Simulation summary

With HSEsol, we obtain for a neutral S vacancy (next to 3 Ga) in InGa3Se2S2 in P3m1 (32-atom cell) a calculated gap between the highest occupied and lowest unoccupied levels of 0.715 eV.